{"formula": "Ca2 I1 Li1 O6", "sg": "R-3", "xc": "r2SCAN", "net magnetic moment μ [Bohr magnetons per atom]": 0.00}